First-principles data

formula, case, theory, remark, result
the reaction Hhfac* → hfac* + H* on Rh(100), "Hhfac: hexafluoroacetylacetone (enol), hfac: hexafluoroacetylacetonate", r²SCAN+rVV10//rev-vdW-DF2, not checked against measurements, reaction energy (each species adsorbed separately) -0.05 eV
in-plane Y diffusion at the Rh(111)/TiN(111) coincidence interface (Ti-terminated TiN), "16:13 lattice match, 13.9° rotation, strains of -0.4% and -0.4% in TiN", RPBE, the same calculation in r2SCAN missed its lab check; an idealized interface, segregation energy from its most stable site in bulk Rh (negative if bound) -0.28 eV
lone Pt adatom on 1.5% biaxially compressed Cu(100), -, r²SCAN+rVV10, -, distance to the nearest Cu atom (at the easiest hop's saddle) 2.33 Å; height above the clean surface's outermost atom (at the easiest hop's saddle) 1.80 Å; Bader charge (at the easiest hop's saddle) -0.51 e; magnitude of its Hirshfeld spin moment (at the easiest hop's saddle) 0.00 μB
cluster of 5 Co atoms on the bare AlN(101̄0) surface, without surface reaction, GGA-PBEsol, the same calculation in r2SCAN+rVV10 missed its lab check, energy of the heaped or upright form less the flat-lying form 0.56 eV